First-principles data

r²SCAN on r²SCAN+rVV10 geometries gives the reaction La-O + H2O → La-OH + H-O of one molecule with one La-O bond in amorphous La2Si2O7 (at one 2.51 Å bond picked as typical, with the attacked La bonded to 7 O, and the leaving O to 1 Si and 2 La at angles of 97° and 136° to the bond) (remark: not checked against measurements; a learned potential made the glass; other bonds change too; the search is unsure in glasses with a metal) an energy of the pre-reaction complex relative to the gas-phase molecule and the bare glass of -0.06 eV. transition-state theory on rev-vdW-DF2//r²SCAN+rVV10 predicts that the reaction SiMe3(NMe2) → C5H14NSi* + H* (by C-H scission; SiMe3(NMe2) = (dimethylamino)trimethylsilane) on bare Ru(10-10) (0.92 nm² cell, gas at 10 Pa) (remark: this method missed its lab check on sticking probabilities; its electronic state is in doubt; r2SCAN+rVV10's magnetism here may be an artefact) has an activation energy of the reaction from the adsorbed state, from the local Arrhenius slope at 250 °C of 0.26 eV, a base-10 logarithm of the unimolecular rate constant from the adsorbed state in s⁻¹ at 250 °C of 10.2, a log10(k$_{rev}$/s⁻¹) at 250 °C of 4.6 and a log10 of the probability of reaction per gas-surface collision at 250 °C of 0.0.